Task: estimate the MACE-MPA-0 (machine-learned potential) result for NiSi₂ (space group Fm3̄m) (uniaxial [110] strain of -2.25%).
Answer: E_strain 3.055 meV per atom and uniaxial stress (tension positive) -3.184 GPa

Q: What does PET-OMat-S (machine-learned potential) give for CsCl-type SiRu ((001) biaxial strain, ε = -1.6%)?
A: The E_strain is 11.54 meV per atom and the average in-plane stress (tensile positive) is -9.274 GPa.

Task: estimate the DFT (PBEsol) result for BaPbSn₂O₆ (space group Amm2) ((001) biaxial strain, ε = +0.5%).
Answer: E_strain 0.615 meV per atom and average in-plane stress (tensile positive) 1.446 GPa

Q: What does DFT (r2SCAN) give for MoCrSi2 (space group P21) (+1.6% biaxial strain in the (100) plane, other dimensions held) (remark: doubtful)?
A: The E_strain is 10.79 meV per atom.

Task: estimate the PET-OMat-S (machine-learned potential) result for Co2Ni3Cu2 (space group Cm) (-1.6% uniaxial strain along [001]).
Answer: E_strain 1.319 meV per atom and uniaxial stress (tension positive) -2.329 GPa

Q: What does PET-MAD-S 1.6 (machine-learned potential) give for Be₅Sc (space group P6/mmm) ((0001) in-plane biaxial strain of -1.5%, no out-of-plane cell relaxation)?
A: The E_strain is 4.032 meV per atom and the average in-plane stress (tensile positive) is -4.279 GPa.

Task: estimate the Stillinger-Weber (force field) result for 8H-ZnS (space group P6₃mc) ((0001) biaxial strain, ε = -1.6%).
Answer: E_strain 3.909 meV per atom and average in-plane stress (tensile positive) -2.232 GPa

Task: estimate the bond-order (force field) result for CdZn4Te5 (space group I-4m2) (+1% biaxial strain in the (001) plane).
Answer: E_strain 0.897 meV per atom and average in-plane stress (tensile positive) 0.493 GPa

Task: estimate the PET-OMat-S+D3(BJ) (machine-learned potential) result for Sn₂SSe₃ (space group P3m1) ((0001) in-plane biaxial strain of -2.25%, no out-of-plane cell relaxation).
Answer: E_strain 11.46 meV per atom and average in-plane stress (tensile positive) -3.447 GPa

Q: What does DFT (PBE) give for K₂TaNbO₆ (space group R3m) ((112̄0) biaxial strain, ε = -4.5%)?
A: The E_strain is 55.85 meV per atom and the average in-plane stress (tensile positive) is -16.71 GPa.

Q: What does DFT (PBE) give for Pb₂SnTiO₆ (space group I4/m) ((100) biaxial strain, ε = -1%)?
A: The E_strain is 2.530 meV per atom and the average in-plane stress (tensile positive) is -2.886 GPa.

Q: What does MACE-MPA-0 (machine-learned potential) give for CsMnI₃ (space group P6₃/mmc) ((0001) biaxial strain, ε = +3%)?
A: The E_strain is 5.936 meV per atom and the average in-plane stress (tensile positive) is 0.697 GPa.

Q: What does MACE-MPA-0 (machine-learned potential) give for PtPd₂NiSi₄ (space group Pm) ((001) biaxial strain, ε = -2%)?
A: The E_strain is 8.027 meV per atom and the average in-plane stress (tensile positive) is -4.649 GPa.

Task: estimate the DFT (PBE) result for CaF2 (space group Pmc21) (+3.38% shear strain between [100] and [010]).
Answer: E_strain 0.766 meV per atom and shear stress τ 0.460 GPa

Q: What does GFN1-xTB (tight binding) give for SnSi₅C₆ (space group P3m1) (uniaxial [0001] strain of -2%)?
A: The E_strain is 5.836 meV per atom and the uniaxial stress (tension positive) is -8.149 GPa.

Q: What does PBE+D3(BJ) give for Bi₂SbSe₃ (space group P3m1) ((0001) in-plane biaxial strain of +2%, no out-of-plane cell relaxation)?
A: The E_strain is 7.714 meV per atom and the average in-plane stress (tensile positive) is 2.102 GPa.

Task: estimate the PET-OMat-S (machine-learned potential) result for H2CoSeO5 (space group C2/c) (-3% biaxial strain in the (001) plane, other dimensions held).
Answer: E_strain 9.747 meV per atom and average in-plane stress (tensile positive) -4.955 GPa

Q: What does SevenNet-l3i5 (machine-learned potential) give for Ru₂IrCuAl₄ (space group Pmmm) ((100) biaxial strain, ε = +2.25%)?
A: The E_strain is 10.68 meV per atom and the average in-plane stress (tensile positive) is 5.541 GPa.

Task: estimate the PBEsol+D3(BJ) result for kesterite Cu₂HgSnSe₄ ((001) biaxial strain, ε = -1%).
Answer: E_strain 0.815 meV per atom and average in-plane stress (tensile positive) -0.532 GPa

Task: estimate the PET-OMat-S (machine-learned potential) result for BiVTe4 (space group P2/m) (-2.4% biaxial strain in the (001) plane) (remark: doubtful: it relaxed to a cell whose proportions differ from the given one's by over 8%).
Answer: E_strain 4.844 meV per atom and average in-plane stress (tensile positive) -1.083 GPa

Q: What does PET-OMAD-S (machine-learned potential) give for HfTiO₄ (space group C2/m) ((001) biaxial strain, ε = +1.6%)?
A: The E_strain is 5.646 meV per atom and the average in-plane stress (tensile positive) is 4.490 GPa.

Task: estimate the MACE-MPA-0 (machine-learned potential) result for Pb₃Zr₂TiO₉ (space group Pm) ((010) biaxial strain, ε = -1.6%).
Answer: E_strain 4.128 meV per atom and average in-plane stress (tensile positive) -2.967 GPa

Task: estimate the EAM (force field) result for Fe₂Co₃Pt (space group Cmmm) ((001) in-plane biaxial strain of -3%, no out-of-plane cell relaxation).
Answer: E_strain 32.93 meV per atom and average in-plane stress (tensile positive) -16.36 GPa

Q: What does PET-MAD-S 1.6+D3(BJ) (machine-learned potential) give for Mo₂SeTe₃ (space group P3m1) (uniaxial [112̄0] strain of -1%)?
A: The E_strain is 0.962 meV per atom and the uniaxial stress (tension positive) is -1.296 GPa.

Task: estimate the PET-OMAD-S (machine-learned potential) result for CdZn₄SSe₄ (space group R3m) (uniaxial [0001] strain of +0.75%).
Answer: E_strain 0.375 meV per atom and uniaxial stress (tension positive) 0.711 GPa

Q: What does SevenNet-0 (machine-learned potential) give for SnGe₃O₈ (space group C2/m) ((001) biaxial strain, ε = +0.5%)?
A: The E_strain is 0.511 meV per atom and the average in-plane stress (tensile positive) is 1.571 GPa.

Task: estimate the EAM (force field) result for PtAu (space group R3̄m) ((0001) biaxial strain, ε = +0.8%).
Answer: E_strain 1.739 meV per atom and average in-plane stress (tensile positive) 2.014 GPa

Task: estimate the DFT (r2SCAN) result for Hf₂ZrTiO₈ (space group C222) (uniaxial ε_[001] = +1.6%, ε⊥ = 0).
Answer: E_strain 2.787 meV per atom and uniaxial stress (tension positive) 4.515 GPa

Task: estimate the PET-OMat-S (machine-learned potential) result for ZrCrN2 (space group P4/mmm) (+2.25% biaxial strain in the (001) plane).
Answer: E_strain 13.90 meV per atom and average in-plane stress (tensile positive) 8.436 GPa

Q: What does DFT (r2SCAN) give for PbFCl-type ZrOS (uniaxial [110] strain of -1%)?
A: The E_strain is 1.154 meV per atom and the uniaxial stress (tension positive) is -2.720 GPa.

Task: estimate the DFT (PBE) result for Cu2ZnSnSe4 (space group I-42m) (+0.8% uniaxial strain along [100]).
Answer: E_strain 0.183 meV per atom and uniaxial stress (tension positive) 0.326 GPa

Task: estimate the GFN1-xTB (tight binding) result for Ga₃AlN₄ (space group Pm) ((001) biaxial strain, ε = -2%).
Answer: E_strain 6.528 meV per atom and average in-plane stress (tensile positive) -4.184 GPa